Within r2SCAN with a full core hole, an O atom (neighbours Ga at 1.88 Å (which has 4 O), Ga at 1.98 Å (5 O), Ga at 2.18 Å (5 O)) in In-Ga-O in the amorphous phase (In:Ga at. ratio 1:5) (pristine, quenched model 4, 1 eV broadening, energies calibrated against the measured ZnO peak) (remark: such values missed their lab check; a learned potential made the glass) is found to have an onset energy of the oxygen K-edge NEXAFS spectrum at the 0.25 Mb level of 532.07 eV, a center of mass of the O K-edge XAS spectrum between 528 and 548 eV of 538.23 eV, an O K-edge XANES peak energy (peak 1 of 2) of 534.2 eV and an energy of the 2nd of 2 maxima in the oxygen K-edge X-ray absorption spectrum of 539.9 eV.
Within LAK with a full core hole on r2SCAN geometries, an O atom (neighbours Ga at 1.85 Å (which has 5 O), Ga at 1.87 Å (4 O), In at 2.27 Å (6 O)) in amorphous In-Ga-Zn-O (In:Ga:Zn = 1:4:1) (pristine, quenched model 3, 1 eV broadening, energies calibrated against the measured ZnO peak) (remark: such values missed their lab check; a learned potential made the glass) is found to have an onset energy of the oxygen K-edge NEXAFS spectrum at the 0.25 Mb level of 531.99 eV, a center of mass of the O K-edge XAS spectrum between 528 and 548 eV of 538.61 eV, an O K-edge XANES peak energy (peak 1 of 3) of 533.6 eV, an energy of the 2nd of 3 maxima in the oxygen K-edge X-ray absorption spectrum of 538.3 eV and an energy of the 3rd of 3 absorption maxima at the oxygen K edge of 544.0 eV.
Within r2SCAN with a full core hole, an O atom (of a hydroxyl; neighbours Ga at 1.85 Å (which has 4 O), Ga at 1.87 Å (4 O); H at 1.053 Å; 1.05 Å from the defect) at interstitial H (charge +1; as a hydroxyl; nearest metals Ga at 2.2 Å, Ga at 2.4 Å, Ga at 2.6 Å, Ga at 3.1 Å and Zn at 3.3 Å) in Ga-Zn-O in the amorphous phase (Ga:Zn at. ratio 2:1) (broadening = 1 eV, energy calibrated to expt. ZnO peak) (remark: such values missed their lab check; a learned potential made the glass) is found to have an onset energy of the oxygen K-edge NEXAFS spectrum at the 0.25 Mb level of 533.86 eV, a center of mass of the O K-edge XAS spectrum between 528 and 548 eV of 539.89 eV, an O K-edge XANES peak energy (peak 1 of 2) of 536.6 eV and an energy of the 2nd of 2 maxima in the oxygen K-edge X-ray absorption spectrum of 540.1 eV.
The mean spectrum of 64 random O atoms in a-InGaZnO4 (cooling rate 3 K/ps) (defect-free, 1 eV broadening, energy axis calibrated against the measured ZnO peak) was studied in r2SCAN with a full core hole (remark: such values missed their lab check; a learned potential made the glass), where its onset energy of the oxygen K-edge NEXAFS spectrum at the 0.25 Mb level equals 532.08 eV, its center of mass of the O K-edge XAS spectrum between 528 and 548 eV equals 538.54 eV and its O K-edge NEXAFS peak energy (sole peak) equals 534.5 eV.
An O atom (neighbours In at 2.18 Å (which has 6 O), In at 2.18 Å (5 O), In at 2.19 Å (6 O), In at 2.30 Å (6 O)) in In-Zn-O in the amorphous phase (In:Zn at. ratio 2:1) (pristine, quenched model 1, 1 eV broadening, energies calibrated against the measured ZnO peak) was studied in r2SCAN with a full core hole (remark: such values missed their lab check; a learned potential made the glass), where its onset energy of the oxygen K-edge NEXAFS spectrum at the 0.25 Mb level equals 531.85 eV, its center of mass of the O K-edge XAS spectrum between 528 and 548 eV equals 537.99 eV, its O K-edge XANES peak energy (peak 1 of 2) equals 533.7 eV and its energy of the 2nd of 2 maxima in the oxygen K-edge X-ray absorption spectrum equals 538.1 eV.
Within LAK with a full core hole on r2SCAN geometries, an O atom (neighbours Ga at 1.87 Å (which has 5 O), Ga at 1.88 Å (4 O), In at 2.14 Å (6 O)) in In-Ga-O in the amorphous phase (In:Ga at. ratio 1:2) (pristine, quenched model 2, 1 eV broadening, energies calibrated against the measured ZnO peak) (remark: such values missed their lab check; a learned potential made the glass) is found to have an onset energy of the oxygen K-edge NEXAFS spectrum at the 0.25 Mb level of 532.71 eV, a center of mass of the O K-edge XAS spectrum between 528 and 548 eV of 538.38 eV, an O K-edge XANES peak energy (peak 1 of 3) of 534.2 eV, an energy of the 2nd of 3 maxima in the oxygen K-edge X-ray absorption spectrum of 537.2 eV and an energy of the 3rd of 3 absorption maxima at the oxygen K edge of 542.8 eV.
An O atom (neighbours Ga at 1.88 Å (which has 4 O), Zn at 1.96 Å (4 O), Zn at 2.09 Å (4 O), Zn at 2.18 Å (4 O); 2.66 Å from the defect) at an O vacancy (charge +2; the missing O was bonded to 1 Ga and 2 Zn; nearest metals Zn at 2.3 Å, Zn at 2.6 Å, Zn at 2.7 Å, Zn at 2.7 Å and Ga at 3.1 Å) in Ga-Zn-O in the amorphous phase (Ga:Zn at. ratio 1:5) (broadening = 1 eV, energy calibrated to expt. ZnO peak) was studied in r2SCAN with half a core hole (remark: such values missed their lab check; a learned potential made the glass; includes a lasting rearrangement of the glass), where its onset energy of the oxygen K-edge NEXAFS spectrum at the 0.25 Mb level equals 531.80 eV, its center of mass of the O K-edge XAS spectrum between 528 and 548 eV equals 538.88 eV, its O K-edge XANES peak energy (peak 1 of 5) equals 533.4 eV, its energy of the 2nd of 5 maxima in the oxygen K-edge X-ray absorption spectrum equals 535.0 eV, its energy of the 3rd of 5 absorption maxima at the oxygen K edge equals 536.3 eV and its energy position of peak 4 of 5 in the O K-edge X-ray absorption near-edge structure equals 537.8 eV.
An O atom (neighbours Ga at 1.84 Å (which has 5 O), In at 2.06 Å (7 O), In at 2.13 Å (6 O)) in In-Ga-O in the amorphous phase (In:Ga at. ratio 2:1) (pristine, quenched model 2, 1 eV broadening, energies calibrated against the measured ZnO peak) was studied in r2SCAN with half a core hole (remark: such values missed their lab check; a learned potential made the glass), where its onset energy of the oxygen K-edge NEXAFS spectrum at the 0.25 Mb level equals 531.74 eV, its center of mass of the O K-edge XAS spectrum between 528 and 548 eV equals 539.10 eV, its O K-edge XANES peak energy (peak 1 of 3) equals 533.3 eV, its energy of the 2nd of 3 maxima in the oxygen K-edge X-ray absorption spectrum equals 535.9 eV and its energy of the 3rd of 3 absorption maxima at the oxygen K edge equals 541.0 eV.